Simulation summary

## monoclinic InZnAgTe3 (space group Cm, no. 8)
HSE results
valence band complexity factor N_v*K* from HSE06: 1.3
smallest eigenvalue of the HSE06 hole effective mass tensor: 0.15 m0
largest principal hole effective mass (HSE06): 1.62 m0
minimum same-k energy spacing between the topmost valence band and the next near the valence band maximum in HSE06: 0.16 eV
assured hole complexity factor calculated with the HSE06 hybrid functional: 1.3
assured hole density-of-states effective mass (HSE06): 0.38 m0